Task: estimate the r2SCAN+U result for LaCr(AsO4)2 (P-3m1, no. 164).
Answer: effective mass of electrons 3.30 m0

Q: What does r2SCAN shifted to the HSE06 gap give for olivine-type LiCdPO4?
A: The long-wavelength refractive index is 1.68, the electronic contribution to the dielectric constant is 2.82, the refractive index n (λ = 589 nm) is 1.69, the long-wavelength birefringence is 0.010, the 589 nm birefringence is 0.012 and the V-number is 65.

Q: What does r2SCAN+rVV10 give for TlRhUSe3 (Cmcm, no. 63)?
A: The cell volume per atom is 24.6 Å^3/atom.

Q: What does r²SCAN give for HfIr6Si4 (P-6m2, no. 187)?
A: The CIE 1976 lightness is 75, the a* is 0.00, the colour coordinate b* is 4 and the C*ab is 4.